cubic MoCoGa [F-43m], Re incorporated on the Mo sublattice, on 1 of 8 sublattice sites by DFT-HSE06 -> theoretical occupied-unoccupied gap 0.000 eV
hexagonal Ni₃In [P6₃/mmc], Ag incorporated on the In sublattice, on 1 of 6 sublattice sites by DFT-PBEsol -> substitution energy 1.45 eV
Pd7GaAs2Te2 [I4/mmm], I substituting for Te, 1 in 4 by DFT-PBEsol -> electronic DOS in a window of about ±0.4 eV centered on the Fermi energy 0.341 states/eV per atom
(100)-oriented tetragonal MnAg₃S₄ surface [I-42m], 11.2-Å-thick slab by DFT-PBEsol -> work function φ 5.53 eV
YNiP [P63/mmc], neutral P-on-Ni antisite, 36-atom cell, from the pure elements by DFT-PBEsol -> energy of formation 1.14 eV
tetragonal Ga₄SnSb₂Te [I-42m], Se incorporated on the Te sublattice, on 1 of 4 sublattice sites by DFT-HSE06 -> theoretical width of the largest electronic gap close to EF 0.586 eV, theoretical occupied-unoccupied gap 0.586 eV
monoclinic Zr₅SnSb₂ [C2/c], Zn incorporated on the Sn sublattice, on 1 of 4 sublattice sites by DFT-PBEsol -> substitution energy 0.17 eV
rhombohedral KScS₂ [R-3m] by HISS -> theoretical band gap 3.33 eV
La2PdCu3Ge4 [P-4m2], neutral Cu-on-La antisite, 30-atom cell, from the pure elements by DFT-r2SCAN -> energy of formation 4.84 eV
monoclinic HgTeSe₂ [C2/m], free-standing 2D crystal, thickness 1 layer by HSEsol -> theoretical band gap 2.23 eV
monoclinic CuAs₇PS₇Br [P2₁/c], Te incorporated on the Br sublattice, on 1 of 4 sublattice sites by HSE06+D3(BJ) -> theoretical width of the largest electronic gap close to EF 1.669 eV, theoretical occupied-unoccupied gap 0.000 eV
tetragonal La₂Ir₄CuGa₃ [P-4m2], neutral Ir monovacancy (site 1 of 3), supercell size: 30 atoms, reference: pure elements by DFT-HSE06 (remark: doubtful: it includes the strain energy of another functional's geometry) -> energy of formation 1.76 eV
orthorhombic ordered W₀.₀₆₂₅Mo₀.₉₃₇₅ [Cmmm], neutral Mo monovacancy (site 1 of 7), calculated in a cell of 32 atoms by DFT-r2SCAN -> electronic DOS in a window of about ±0.4 eV centered on the Fermi energy 0.617 states/eV per atom
Ga4BNP4 [Cm], (010) surface, 7.2 Å film by DFT-PBEsol -> E_surf 0.73 J/m²
W₂N₃, C incorporated on the N sublattice (3-fold site) in a sheet, on 1 of 21 sublattice sites by DFT-PBEsol (remark: doubtful) -> work function φ 6.99 eV
MgLa₂IrO₆, (010) surface slab, ≈8-Å-thick layer by DFT-PBEsol -> work function φ 4.56 eV